First-principles data

Crystal & Symmetry & Functional & Result \\
\hline
sodium bismuth oxide NaBiO2 & C2/c & DD-r2SCANH with spin-orbit coupling & theoretical bandgap 2.6 eV \\
Ta-doped MoSe2 (10^20.6 cm⁻³) grown at 1100 °C with an anion share of 0.8 & - & r2SCAN & log₁₀ of the hole density in cm⁻³ 20.60; acceptor level measured from the valence-band edge 0.0895 eV; common logarithm of the solubility per cubic centimeter 20.96; supersaturation of the dopant -0.243 eV \\